Calculations on a slab model of the orthorhombic Pca21 Hf0.5Zr0.5O2 (100) surface (free-standing, 6 cation layers) (3 H2O adsorbed for every 26 Å² of each face, alternately stacked Hf and Zr planes, polar direction parallel to c) with r²SCAN+rVV10 (remark: not checked against measurements) yield a mean Bader charge of H2O bound to no cations (at the polarization's negative face) of -0.02 e.
Calculations on a slab model of the orthorhombic Pca21 HfO2 (101) surface (free-standing, 8 cation layers) (polar c axis, 36 Å² surface cell with 3 H2O adsorbed per face and 1 H⁺ moved from the P+ face to the P− face) with r²SCAN+rVV10 (remark: not checked against measurements) yield a mean Bader charge of H2O bound to no cations (at the polarization's negative face) of -0.01 e, an average cation–H2O bond length for 1-fold coordinated H2O on the negative polar surface of 2.23 Å and a mean net charge from Bader analysis of H2O with 1 cation neighbour on the polarisation's negative face of 0.01 e.